Calculated properties

crystal, method, Hirshfeld charge of Mo in the first reactant [e], "Si–Cl bond length (reacting bond, second reactant) [Å]", Mayer bond order (MBO) of the reactive Si–Cl bond in the second reactant, Hirshfeld (stockholder) charge of silicon in the second reactant [e]
gas-phase addition MoO2Br2 + SiCl(CH3)3 → MoO(Si(CH3)3(O))Br2Cl, ωB97X-D3(BJ), 0.83, 2.08, 1.09, 0.39